{"formula": "Ni3Sb", "sg": "I4/mmm", "xc": "r²SCAN", "shear modulus [GPa]": 56.4, "Young's modulus [GPa]": 154}
{"formula": "Zr3Mn2Co6GeSb4", "sg": "No. 160", "xc": "r²SCAN", "shear modulus [GPa]": 78, "Young's modulus [GPa]": 197}
{"formula": "Zn5Ga9Ge5BN20", "sg": "I-4", "xc": "r²SCAN", "shear modulus [GPa]": 113, "Young's modulus [GPa]": 285}
{"formula": "Li2LaScCd2BiSbAs2", "sg": "No. 156", "xc": "r²SCAN", "shear modulus [GPa]": 32, "Young's modulus [GPa]": 79}